First-principles data

r2SCAN+U predicts that MgCoB2O5 [No. 2] has a net spin moment of 0.00 μB/atom.
r2SCAN meta-GGA gives TaReB [No. 63] a net spin moment of 0.00 μB/atom.
r2SCAN meta-GGA predicts that NbCoPd4 [No. 129] (remark: the magnetic order is undecided) has a net spin moment of 0.00 μB/atom.
r2SCAN meta-GGA predicts that CaIr2O5 [C2/m] has a net spin moment of 0.00 μB/atom.